According to r²SCAN, MgLi$_{2}$O$_{2}$ [P2$_{1}$/c, no. 14] has a formation energy of -2.25 eV/atom.
According to r²SCAN, Cs2Ti2As2O [C2/m] has a volume of 27.7 Å³/atom.
According to the learned potential PET-MAD, at its own relaxed structure and not DFT's, TlCsF$_{4}$ [Fmmm, no. 69] has a volume, as a learned potential alone relaxes it of 18.16 Å³ per atom, a formation energy, as a learned potential alone relaxes it of -2.372 eV per atom and an energy above rivals, as a learned potential alone relaxes it of 53 meV per atom.
According to r²SCAN, SnBaS$_{2}$ [P2$_{1}$/c, no. 14] has a density of 4.58 g/cm³, an energy above competing phases of 42 meV/atom and a cohesive energy of 4.27 eV/atom. Experimentally, it has a density of 4.6298 g/cm³ (monoclinic, X-ray density).
At the PBEsol, harmonic level, PbO$_{2}$H$_{2}$ [Fdd2, no. 43] shows a lowest optical phonon at Γ (negative if imaginary) by PBEsol of 53 cm⁻¹, a highest phonon at Γ without the LO shift by PBEsol of 3224 cm⁻¹, a lowest phonon among the waves that double the cell (negative if imaginary) by PBEsol of 21 cm⁻¹, a top of the phonon spectrum by PBEsol of 3245 cm⁻¹, a mean phonon frequency by PBEsol of 773 cm⁻¹ and a ratio of the lowest phonon gap's upper edge to its lower (1 if there is no gap) by PBEsol of 1.28.
According to r²SCAN, PaRuSb [Pnma] has a volume of 23.6 Å³/atom.
According to r²SCAN+rVV10, TiCrLi$_{2}$O$_{4}$ [Imma, no. 74] has a formation energy of -2.66 eV/atom.
According to r²SCAN+rVV10, AuLi$_{2}$Br$_{3}$ [R-3m, no. 166] has a theoretical band gap of 3.25 eV.
At the r²SCAN level, TlLiRb$_{2}$F$_{6}$ [Fm-3m, no. 225] shows a formation energy of -2.69 eV/atom.
According to r²SCAN+U+rVV10, PdCrCl6 [C2/m] (remark: the magnetic order is undecided) has a net magnetic moment of 0.25 μB/atom.
At the r²SCAN level, CrVB$_{4}$ [R3m, no. 160] shows a formation energy of -0.50 eV/atom.
According to r²SCAN, Cu$_{3}$TlTe$_{2}$ [C2/m, no. 12] has a formation energy of -0.14 eV/atom. Experiment gives Cu3TlTe2 (phase not stated) a formation enthalpy of -115.2 kJ/mol, or -0.199 eV/atom (298 K, EMF).
At the diffusion Monte Carlo on cohesion (with LDA's fixed nodes, against r²SCAN+rVV10) level, Mg2Al2SbN5 [P21] shows a correction by diffusion Monte Carlo to the cohesive energy of -0.10 eV per atom.
At the r²SCAN level, InHgPd$_{2}$ [Fm-3m, no. 225] shows a net magnetic moment of 0.00 μB/atom.
According to r²SCAN, HgAuPd [P4mm, no. 99] has a density of 15.87 g/cm³, an energy above competing phases of 41 meV/atom, a cohesive energy of 2.78 eV/atom and a states at Fermi level of 0.28 per eV per atom.
According to r²SCAN, GaPd$_{2}$La [Cmcm, no. 63] has a volume of 19.9 Å³/atom.